crystal & symmetry & case & expt. & theory & result \\
\hline
intermetallic Cs$_2$PdBi$_2$ & #63 & (010) facet, film thickness 7.6 Å & - & HSE06 & valence band maximum below the vacuum level 2.62 eV \\
stannite Cu2HgGeS4 & I-42m & - & Cu2HgGeS4 (high-temperature orthorhombic, Pmn21): band gap = 1.6 eV & HSE06 & calculated widest DOS gap near the Fermi level E$_F$ 1.178 eV; calculated energy gap between occupied and unoccupied states 1.178 eV \\
PdAl3 & Pnma & - & - & r²SCAN & electronic DOS in a window of about ±0.4 eV centered on the Fermi energy 0.238 states/eV per atom \\
W4Mo4CoNi & P1 & - & - & r²SCAN & electronic DOS in a window of about ±0.4 eV centered on the Fermi energy 0.827 states/eV per atom; spin polarization near the Fermi level 3.42 %; largest atomic spin magnetic moment 1.820 μB; ΔE$_{mix}$ vs. Cm W$_2$Mo$_2$Co and Cm W$_2$Mo$_2$Ni 0.184 meV/atom \\